Simulation summary

At the DFT-PBE level, Hf2GeO6 (C2) shows a crystallographic density Dx of 7.65 g/cm^3 and a cohesion energy of 6.70 eV/atom. At the DFT-r2SCAN level, HMn₃Rh (P6₃/mmc) shows a formation energy per atom of -0.24 eV/atom. According to DFT-r2SCAN, CdNa₂O₂ (P2₁2₁2₁) has an atomic volume of 14.1 Å³/atom. At the DFT-r2SCAN level, V3BrCl5 (Cm) shows a crystallographic density Dx of 3.47 g/cm^3 and a cohesion energy of 4.04 eV/atom.